r2SCAN meta-GGA run on Be₂Zn₂TeS₃ in Pm (remark: doubtful) finished: direction-averaged hole mass mh (harmonic mean) = 0.437 m_e
r2SCAN meta-GGA run on MgZn₇S₇Se in P3m1 finished: ρ = 4.014 g/cc, mean NN distance = 2.350 Å, a = 3.851 Å, c = 25.30 Å, mean Mg-site bond distance (CN = 4) = 2.466 Å
r2SCAN meta-GGA run on Sr₄AlGa₃O₁₀ in Fmm2 (remark: without LO-TO splitting) finished: highest Γ-point phonon frequency = 745 cm^-1
MACE-MPA-0 (machine-learned potential) run on Zr₃NiO in Cmcm, +2% equibiaxial strain in (001), other strain components zero finished: strain energy = 11.56 meV atom⁻¹, average of the two in-plane principal stresses (tension taken as positive) = 5.405 GPa
DFT (PBEsol) run on CaIr₂BP in I4mm (remark: without LO-TO splitting) finished: highest Γ-point phonon frequency = 443 cm^-1
DFT (PBEsol) run on MgPbBeSnTe₄ in P2/m finished: isotropic shear modulus μ (Hill approximation) = 24.60 GPa, Hill-averaged Young's modulus = 63.63 GPa, Poisson's ratio (Hill) = 0.293, polycrystalline longitudinal elastic wave velocity vl = 3.548 km s⁻¹, shear sound speed (polycrystalline) = 1.919 km s⁻¹, Debye temperature ΘD from the average sound velocity = 212.5 K
HSE06 hybrid DFT run on AlHf₄N₄ in I4/m finished: ΔEf = -1.30 eV atom⁻¹
DFT-LDA run on Ag₂CdO₄ in I4₁/a finished: V/N = 12.0 A^3/atom
HSE06 hybrid DFT run on Cu₂CdSiSSe₃ in Cm, -0.8% uniaxial deformation along [100] finished: frequency of the lowest Γ-point optical mode (negative values denote imaginary frequencies) = 52.06 cm^-1
r²SCAN+rVV10 run on TaPt2S3Se3 in P3m1, -0.8% uniaxial strain along [1-100] finished: density of states N(E) averaged over approximately EF ± 0.2 eV = 0.238 states/eV per atom
r2SCAN meta-GGA run on In₄Bi₃Sb in P-43m finished: shear sound speed (polycrystalline) = 1.631 km s⁻¹, Debye temperature ΘD from the average sound velocity = 161.6 K
r2SCAN meta-GGA run on Mg3Zn3S5Se in P3m1 finished: ΔEf = -1.29 eV atom⁻¹